Computed values

| formula | symmetry | case | theory | remark | result |
|---|---|---|---|---|---|
| wurtzite AlN | P63mc | Co on Al's site, charge +1, spin 5/2, about C3v symmetry, nucleus: N with 4 Al at 1.89 Å, 4.74 Å from the atom with the most spin, mean of 9 alike | r2SCAN on HSE06 geometries | in a test radical the isotropic part was over 25% off the all-electron value | ¹⁴N Fermi contact hyperfine constant 0.38 MHz; axial part b of the ¹⁴N hyperfine interaction (A∥ = a_iso + 2b) 0.21 MHz |
| h-BN | - | beryllium-for-boron substitution next to a beryllium-for-boron substitution, at the measured lattice, charge 0, spin 1, about C1 symmetry, nucleus: N with 2 B at 1.42 to 1.43 Å and 1 Be at 1.60 Å, 2.54 Å from the atom with the most spin | DD-PBE0 on HSE06 geometries | - | ¹⁴N Fermi contact hyperfine constant 9.05 MHz; axial part b of the ¹⁴N hyperfine interaction (A∥ = a_iso + 2b) 3.85 MHz; e²Qq/h (¹⁴N) -1.19 MHz; atomic spin population (Voronoi partitioning) 0.141 electrons |
| wurtzite GaN | P63mc | As on N's site next to Sc on Ga's site, charge +2, spin 1, about Cs symmetry, nucleus: N with 4 Ga at 1.91 to 1.97 Å, 3.24 Å from the atom with the most spin, mean of 2 alike | HSE06 | - | ¹⁴N Fermi contact hyperfine constant 3.36 MHz; axial part b of the ¹⁴N hyperfine interaction (A∥ = a_iso + 2b) 2.52 MHz; e²Qq/h (¹⁴N) -0.47 MHz; electric field gradient asymmetry parameter 0.85; atomic spin population (Voronoi partitioning) 0.095 electrons; site-projected net spin of s character (PAW sphere) 0.004 electrons |